DFT results

We ran r²SCAN on LaBiTe (lanthanum bismuth telluride) (#129) and found that its net moment is 0.00 μB/atom.

When ScAlF6 (scandium aluminum fluoride) (#149) is calculated with r²SCAN, the net moment is 0.00 μB/atom.